Computed values

Calculations on the reaction Mg (adatom) + In (top layer) → Mg (top layer) + In (adatom) (incorporation of an adatom) on bare InP(110) surface (1.47 nm² cell) with r2SCAN+rVV10 yield a mean bond length ⟨d(Mg–host)⟩ in the adatom configuration of 2.86 Å and an average Mg–host bond length for Mg in the top layer of 2.53 Å.